Crystal; Space group; Theory; B_0 [GPa]; experimental value
beta-cristobalite AlPO4; #216; DFT (PBEsol); 124; AlPO4 (berlinite, P3121): bulk modulus = 29.3 GPa (298 K, adiabatic, constant electric field)
HfZrS2Te2; P3m1; optB88-vdW; 31; -
NaCu2PSe4; I-42m; PET-MAD-S 1.6+D3(BJ) (machine-learned potential); 51; -
SnPt3Te8; C2/m; rVV10; 49; -
RuNi2AgAl4; P4/mmm; DFT (PBEsol); 165; -
titanium indium magnesium carbide (Ti4InMgC2); #187; PET-MAD-S 1.6 (machine-learned potential); 109; -
Mg-Ti-Rh compound MgTi2Rh3; #123; hybrid DFT (HSE06); 168; -
strontium copper oxide (SrCu2O2); #141; PET-OMAD-S (machine-learned potential); 77; -